Calculated properties

crystal & case & functional & remark & average magnitude of the ⁶⁷Zn quadrupole coupling constant C_Q over all Zn atoms [MHz] & ⁶⁷Zn QCC C_Q (mean magnitude over the 31 atoms with oxygen coordination number 4) [MHz] \\
\hline
amorphous phase of In-Ga-Zn-O with 2:1:3 cation stoichiometry & 36 Zn atoms, quenched sample no. 3, free of defects & r2SCAN with semicore states & such values missed their lab check; a learned potential made the glass & 23.5 & 22.2 \\